Computed values

| Formula | Symmetry | Theory | Result |
|---|---|---|---|
| Hf2Mo3Si4 | P2_1/c | DFT (r2SCAN) | hafnium 5d occupation number per atom 3.2; mean energy of the filled hafnium 5d states measured from the Fermi level -3.23 eV; molybdenum 4d occupation number per atom 5.5; mean energy of the filled molybdenum 4d states measured from the Fermi level -3.03 eV; silicon 3p occupation number per atom 2.8; mean energy of the filled silicon 3p states measured from the Fermi level -4.30 eV |
| La3Pt4Zn4 | Immm | DFT (r2SCAN) | zinc 3d occupation number per atom 10; mean energy of the filled zinc 3d states measured from the Fermi level -7.32 eV |